Simulation summary

HSE06 on r2SCAN geometries predicts that an O atom (neighbours Ga at 1.87 Å (which has 4 O), Zn at 1.88 Å (4 O), Zn at 1.92 Å (3 O); 2.94 Å from the defect) at an O vacancy (charge +1; the missing O was bonded to 3 In and 1 Zn; nearest metals In at 1.8 Å, Zn at 1.9 Å, In at 2.5 Å, In at 2.6 Å and Ga at 3.5 Å) in amorphous InGaZnO4 (a-InGaZnO4) (remark: a learned potential made the glass; this form is never the stable one in HSE06) has a s-like net spin within the atom's PAW radius of 0.006 electrons and a p spin population ρp inside the atom's PAW sphere of 0.047 electrons.